Compound, Symmetry, System, Method, Remark, Result
Ni1 Si1, Pnma, oxygen trapped by the nickel vacancy, r²SCAN, not checked against measurements, log10 of the vacancy-to-host-atom ratio at which half of the oxygen is trapped at 100 °C -29.4; log10 of the vacancy-to-host-atom ratio at which half of the oxygen is trapped at 400 °C -16.3; log10 of the vacancy-to-host-atom ratio at which half of the oxygen is trapped at 800 °C -10.2
gallium interstitial close to the amorphous HfO2/amorphous InGaZn4O7 interface, -, "5.0 Å into the amorphous HfO2 from interface 1, bonded to 6 O at charge +3", HISS, one site in one model; shallow levels aren't counted, stable charge state across the a-InGaZn4O7 band gap 3 e
single-layer HfS2 stacked on polar single-layer CuBiP2S6, -, "√3×√3 on 1×1 cells, rotated by 30°, the polar layer strained to fit, the polar layer's dipole towards HfS2, which lies on its side with the Cu", rev-vdW-DF2, not checked against measurements; this method probably binds layers somewhat too strongly, interlayer BE 18.58 meV/Å^2
a-InGaZnO (In:Ga:Zn = 3:2:1), -, "O atom (bonded to 3 In and 1 Zn; 3.14 Å from the defect) at interstitial H (charge -1; as a hydroxyl; nearest metals Ga at 2.4 Å, Ga at 2.5 Å, In at 2.6 Å, In at 2.9 Å and Ga at 3.3 Å)", r²SCAN, "not checked against measurements; a learned potential made the glass; metals trap two of the electrons, and in HSE06 such forms are almost never as stable as charge +1; without the cell's charged background, about 0.2 eV higher per unit of positive charge; with the core hole its sign may differ", initial-state O 1s binding energy relative to the average for oxygen in the defect-free film 0.04 eV; initial-state oxygen 1s core-electron binding energy minus that of the same atom without the defect 0.24 eV
A-La2O3, -, "Al_La–O_i complex, charge +1, spin 1/2, about C1 symmetry, nucleus: Al with 4 O at 1.80 to 1.84 Å, part of the defect, 2.33 Å from the atom with the most spin", r2SCAN on HSE06 geometries, -, quadrupole coupling constant CQ(²⁷Al) 8.32 MHz; atomic spin population (Voronoi partitioning) -0.006 electrons
the reaction N(CH3)2* → CH3NCH2* + H* on Si-terminated NbSi2(10-12) precovered with 5.9 C per nm², -, 1.53 nm² cell, harmonic transition-state theory on optB88-vdW//rev-vdW-DF2, "the same calculation in rev-vdW-DF2 missed its lab check on clean surfaces' barriers; the surface itself rearranges; the layer rearranges into a lower form than its reference; the layer has a lower arrangement that the search missed; counts from the reactant's rearranged layer; the top may be too high, as its layer is in a higher form than the reactant's; the search may have missed a lower arrangement of the layer; the layer is metastable; a lower path, on which other bonds change too, may exist; the barrier may be too low, as DFT didn't follow the whole path", "log10(k1/s⁻¹), forward step, T = 200 °C -1.0; log10(k1/s⁻¹), forward step, T = 300 °C 1.3; log10(k1/s⁻¹), forward step, T = 400 °C 2.9"
Mg1 O1, -, "point defect P_i, charge -1, no free-carrier scattering, 1e20 defects/cm³", HSE06 (partly with r2SCAN force constants) + T-matrix and Boltzmann transport, the same calculation in r2SCAN missed its lab check on dopants that give free carriers; the defect's scattering is probably a little low, lattice thermal conductivity κL at 200 K 42.3 W/m·K; lattice thermal conductivity κL at 400 K 25.7 W/m·K; lattice thermal conductivity κL at 600 K 18.2 W/m·K
β-Si3N4(0001) with respective NH2 and NH surface densities of 6.0 and 6.0 nm⁻², -, "reaction N-Zr(NMe2)3* + NH3 + NH3 → N-Zr(NH2)(NMe2)2* + HNMe2 + NH3 (co-reactant's ligand exchange; following N-H* + Zr(NMe2)4 → N-Zr(NMe2)3* + HNMe2; the grafted Zr is bonded to one NH and one NH2 of the surface), 1.50 nm² cell", RPBE//r2SCAN+rVV10, not checked against measurements; includes a rearrangement of the surface, "ΔE_coads, both molecules before reaction, negative if bound -0.29 eV"
a Ge dangling bond (backed by three Ge) with added H near the interface of GeO2 on Ge(001), -, 1.4 Å into the Ge from interface 2, r²SCAN, one site in one model; a lower structure may be missing; not checked against measurements, "binding energy of H relative to a free H atom (positive if bound), charge state 0 before and after binding 2.83 eV; E_bind (isolated H atom reference, EF = E_VBM(Ge), > 0 if bound) 2.76 eV; binding energy relative to an isolated H atom with the Fermi level at Ge midgap (positive = bound) 2.63 eV; energy gained on binding a free hydrogen atom when the Fermi level lies at the conduction band minimum of germanium 2.49 eV"
ferroelectric LiNbO3, R3c, point defect Pb_Nb, HSE06, this charge state isn't settled, "minimum Pb–O interatomic distance in charge state -3 2.29 Å; off-center distance of the Pb dopant, charge state -3 0.13 Å"
product complex of the gas-phase ligand exchange PtH(CH3)(cod) + BH3 → PtH2(cod) + BH2CH3, -, "singlet; cod: 1,5-cyclooctadiene", ωB97M-V//ωB97X-D3(BJ), not checked against measurements, ΔH(298 K) relative to separated reactants -140.3 kJ/mol
Al2 Cu1, I4/mcm, "random substitution of aluminum by gallium, 24.8 per 100 lattice sites, or 37% of the Al sites", PBEsol, -, typical nearest-neighbour Ga–Ga separation 2.87 Å; typical distance d(Ga–Cu) to the closest Cu atom 2.56 Å; typical distance d(Ga–Al) to the closest Al atom 2.69 Å; typical nearest-neighbour Cu–Cu separation 2.42 Å; typical distance d(Cu–Al) to the closest Al atom 2.54 Å; typical nearest-neighbour Al–Al separation 2.73 Å
surface reaction SiBr2N(CH3)2(ads) → SiBrN(CH3)2(ads) + Br(ads) on ScSi(010) with mixed Sc/Si termination (c < a < b), -, -, harmonic transition-state theory on r2SCAN+rVV10//rev-vdW-DF2, the same calculation in rev-vdW-DF2 missed its lab check on barriers; a reactant or product has no intact minimum; further bonds break past the saddle, "log10(k1/s⁻¹), forward step, T = 200 °C 11.1; log10(k1/s⁻¹), forward step, T = 300 °C 11.4; log10(k1/s⁻¹), forward step, T = 400 °C 11.6"
a free-standing (-101) film of 8 cation layers cut from monoclinic (P21/c) HfO2, -, with 4 H2O taken up on each face per 35 Å² cell, one-shot HSE06 on r2SCAN+rVV10 orbitals and geometries, this method missed its lab check; some molecules are loosely bound and turn easily; sensitive to the arrangement of H; the k-mesh can miss a band edge, E_vac − E_VBM(bulk) averaged over both surfaces 7.68 eV
CH3CC* dissociation to CH2CC* + H* on the HfN(100) surface exposing both Hf and N, -, -, harmonic transition-state theory on optB88-vdW//rev-vdW-DF2, the same calculation in rev-vdW-DF2 missed its lab check on barriers, "log10(k1/s⁻¹), forward step, T = 200 °C 2.2; log10(k1/s⁻¹), forward step, T = 300 °C 4.0; log10(k1/s⁻¹), forward step, T = 400 °C 5.2; log10 kb (s⁻¹ per site, unit coverages) at 300 °C 1.5"
a-InGaZnO (In:Ga:Zn = 1:2:1), -, "O atom (bonded to 1 In, 1 Ga and 1 Zn; 3.86 Å from the defect) at interstitial H (charge -1; as H on metal; nearest metals Ga at 1.6 Å, Ga at 2.7 Å, Zn at 2.7 Å, Zn at 3.0 Å and Zn at 3.3 Å)", r²SCAN, "not checked against measurements; a learned potential made the glass; usually not the lowest form at this charge; without the cell's charged background, about 0.2 eV higher per unit of positive charge; with the core hole its sign may differ", initial-state O 1s binding energy relative to the average for oxygen in the defect-free film -0.05 eV; initial-state oxygen 1s core-electron binding energy minus that of the same atom without the defect -0.12 eV
low-cristobalite SiO2(101) with 4.9 NH2 per square nanometre, -, "etch step (*O)SiF3 + HF(g) + H2O(g) → *OH + H2O(g) + SiF4(g) (HF breaking the last Si-O back bond, with H2O as the proton's relay; once the site has reacted with 2 HF), 1.63 nm² cell", HSE06-D3(BJ)//r2SCAN+rVV10 with a CCSD(T) cluster correction, "not checked against measurements; a better way to the gas may need less; the surface is metastable, as it has a lower form", product desorption energy (total for both gas molecules) 0.81 eV
"initially bare Si(111), with adatoms and rest atoms (2×2), after adsorbing 11.7 Cl per nm²", -, "removal of one surface atom as SiCl2(g), 1.53 nm² cell", rev-vdW-DF2//r2SCAN+rVV10, "not checked against measurements; a rebuilt layer, which a real surface needn't reach; an upper bound", "minimum removal energy over the sites sampled, any ligands coming from the surface 0.72 eV"
amorphous oxide of In and Zn in the atomic ratio 2:1, -, "O atom (bonded to 3 In and 1 Zn; 2.80 Å from the defect) at interstitial H (charge +1; as a hydroxyl; nearest metals Zn at 2.5 Å, In at 2.6 Å, In at 2.6 Å, Zn at 2.7 Å and In at 2.8 Å)", HSE06 on r2SCAN geometries, such values missed their lab check; a learned potential made the glass, ¹⁷O NMR quadrupolar coupling parameter C_Q -1.17 MHz
amorphous In-Ga oxide (In:Ga = 2:1), -, "O atom (bonded to 3 In; 3.76 Å from the defect) at interstitial H (charge +1; as a hydroxyl; nearest metals In at 2.3 Å, Ga at 2.4 Å, Ga at 2.7 Å, In at 3.0 Å and In at 3.2 Å)", r²SCAN, such values missed their lab check; a learned potential made the glass, ¹⁷O NMR quadrupolar coupling parameter C_Q 2.64 MHz; ηQ 0.34
interstitial C near the interface of SiO2 on the polar faces of 4H-SiC (model 3), -, "0.6 Å into the amorphous SiO2 from interface 2, the C face, (000-1), of 4H-SiC against SiO2, bonded to 1 C + 1 O at charge +2, bonded to 1 C + 1 H + 1 O + 1 Si at charge -2", HSE06, one site in one model; one charge is only metastable; includes a wider rearrangement of the stack; the defect moves or rebonds away from this site; this method missed its lab check, "(0/-1) charge transition level above the VBM of 4H-SiC 3.47 eV; EC − ε(0/-1) of 4H-SiC -0.33 eV; thermodynamic transition level ε(0/-1) relative to the valence band maximum of amorphous SiO2 6.09 eV; EC − Et (0/-1, a-SiO2) 1.39 eV; (0/-2) charge transition level above the VBM of 4H-SiC 3.27 eV; EC − ε(0/-2) of 4H-SiC -0.13 eV"
Al3 Ti1, I4/mmm, "isolated 3.21 nm thick (001) slab, D022 structure, 15 atomic layers, both faces Al-terminated, 300 K, current along [110]", r²SCAN, not checked against measurements, ballistic conductance per unit width at E − EF = -0.2 eV 18.6 G₀/nm; ballistic conductance per unit width at E − EF = -0.1 eV 16.9 G₀/nm; ballistic conductance per unit width at E − EF = +0.1 eV 15.3 G₀/nm; ballistic conductance per unit width at E − EF = +0.2 eV 14.8 G₀/nm
bixbyite Sc2O3, -, "point defect Pt_Sc, on the 24d site with 6 O neighbours at a mean 2.12 Å", DD-RSH-CAM, -, "zero-phonon transition energy for hole capture by the q = -1 defect 3.65 eV; reorganization energy for hole capture by the q = -1 defect 1.22 eV; average phonon energy for hole capture in charge state -1 51 meV; Huang–Rhys factor (lower bound) for hole capture in the -1 charge state 23.9; classical NMP hole-capture barrier (initial charge state -1) 1.20 eV; free-to-bound emission peak (radiative hole capture, initial q = -1) 2.43 eV"
Ir1 Si1, Pnma, "P interstitial migration, at rest P takes a site of Si and pushes that atom out, in the fastest direction, along [010], under 1 bar of P2, as if the solution stayed dilute and no compound formed", PBEsol + harmonic transition-state theory on rescaled r2SCAN geometries and vibrations, "not checked against measurements; the lowest interstitial has a host atom off its site, which may take a high barrier to reach; in the undisturbed crystal it would dissolve less, bind to vacancies more strongly and perhaps move faster; one saddle of the network is mostly a move of host atoms, with an assumed prefactor; one hop wasn't confirmed by a DFT saddle, so a barrier may be higher", log₁₀[Φ/(atoms m⁻¹ s⁻¹)] at 100 °C -11.3; log₁₀[Φ/(atoms m⁻¹ s⁻¹)] at 400 °C 1.3; log₁₀[Φ/(atoms m⁻¹ s⁻¹)] at 800 °C 7.2
amorphous oxide of Ga and Zn in the atomic ratio 2:1, -, "O atom (neighbours Ga at 1.83 Å (which has 5 O), Ga at 1.92 Å (4 O), Zn at 1.99 Å (5 O); 2.48 Å from the defect) at interstitial H (charge -1; as H on metal; nearest metals Ga at 1.7 Å, Ga at 1.8 Å, Zn at 2.7 Å, Zn at 3.0 Å and Ga at 3.1 Å)", LAK ΔSCF on r2SCAN geometries, "not checked against measurements; a learned potential made the glass; usually not the lowest form at this charge; without the cell's charged background, about 0.2 eV higher per unit of positive charge", O 1s XPS binding energy shift vs. the mean over O atoms in the defect-free film -0.85 eV
hydroxylated α-Al2O3(0001) with a bridging OH density of 15.3 nm⁻², -, "gain peak (mostly the antisymmetric C-H stretch of CH3 bonded to O) in the infrared difference spectrum (after less before, reacting groups only, field normal to the surface, 20 cm-1 line width) of the step O-H* + SiPh(OMe)3 → O-SiPh(OMe)2* + MeOH, 1.4 nm² cell", r2SCAN+rVV10, such values missed their lab check in r2SCAN+rVV10; the product may have lower forms, ω_harm 3079 1/cm
amorphous In-Ga-Zn oxide (In:Ga:Zn = 1:4:1), -, "O atom (bonded to 1 In and 2 Ga; 2.84 Å from the defect) at an O vacancy holding one H (charge +1; as H on metal; the missing O was bonded to 1 In and 3 Ga; nearest metals Ga at 1.9 Å, Ga at 2.1 Å, Ga at 2.5 Å, In at 2.5 Å and Ga at 3.2 Å)", LAK on r2SCAN geometries, such values missed their lab check; a learned potential made the glass, ¹⁷O NMR quadrupolar coupling parameter C_Q 5.15 MHz
atomic H adsorbed on Al/Sc-terminated Al3Sc(111) precovered with 6.0 I per nm², -, 1.16 nm² cell, rev-vdW-DF2, this method missed its lab check on clean surfaces, reaction energy of formation from gaseous H2 -0.30 eV; adsorption energy penalty vs. the clean surface (positive = weaker binding) 0.13 eV
bond scission of adsorbed CHCF2 that gives CCF2* and H* on iridium (100), -, -, harmonic transition-state theory on r2SCAN+rVV10//rev-vdW-DF2, the same calculation in rev-vdW-DF2 missed its lab check on barriers; the saddle has no imaginary mode on a rigid slab, "log10(k1/s⁻¹), forward step, T = 200 °C 6.3; log10(k1/s⁻¹), forward step, T = 300 °C 7.5; log10(k1/s⁻¹), forward step, T = 400 °C 8.4; log10 kb (s⁻¹ per site, unit coverages) at 300 °C 2.8"
clean Ta(110) single-crystal surface, -, "ordered monolayer of the sulfonic acid C12H26O3S (R-SO3H → RSO3* + ½ H2, R = dodecyl), 5.21 molecules per nm², 2 per cell", rev-vdW-DF2, "this kind of calculation missed its lab check; such changes were mostly too negative; its size may be too small, as electrons may leak into the layer", work function shift relative to the uncoated surface -3.11 eV
cubic BAs, -, "point defect Y_B, charge +2, Y relaxed off the site, no free-carrier scattering", r2SCAN + T-matrix and Boltzmann transport, "this method missed its lab check on dopants that give free carriers; rough, as its electronic state depends on the k-points; sensitive to a small gap between the defect's levels", κ_lat(300 K) at a defect concentration of 1×10¹⁷ cm⁻³ 1400 W/m·K; lattice component of the thermal conductivity at 300 K with 1 × 10¹⁸ defects per cm³ 1040 W/m·K; lattice heat conductivity for 1 × 10¹⁹ defects per cubic centimeter at 300 K 353 W/m·K; lattice thermal conductivity at 300 K for a defect concentration of 1 × 10²⁰ cm⁻³ 81.7 W/m·K
a shorted capacitor of polar (Pca21) Hf0.5Zr0.5O2 (001) between O-ended RuO2(100) electrodes, -, "8 cation planes thick, ordered alloy, rutile RuO2 strained to fit the film, abrupt single-domain model, polarization counted from cubic fluorite, with 1/2 N added for each outermost cation at its top interface, polarized away from the top interface, at the interface that the polarization points toward", r2SCAN+rVV10, not checked against measurements; the film reconstructed here, N_contacts/A for Hf(film)–O(electrode) 5.0 per nm²; minimum Hf(film)–O(electrode) interatomic distance d_min 2.03 Å; average Hf(film)–O(electrode) bond length 2.10 Å; N_contacts/A for Hf(film)–Ru(electrode) 6.3 per nm²; minimum Hf(film)–Ru(electrode) interatomic distance d_min 2.67 Å; average Hf(film)–Ru(electrode) bond length 3.22 Å